* silicon (Si), Se substitutional complexed with a Se substitutional (Se$_{\mathrm{Si}}$–Se$_{\mathrm{Si}}$), +1 charge state, S = 1/2, near-D3d symmetry: DD-PBE0 on HSE06 geometries (remark: probably depends on the cell's size; sensitive to the k-mesh) spin population summed over all Se atoms 0.04 electrons, spin population summed over all Si atoms 0.96 electrons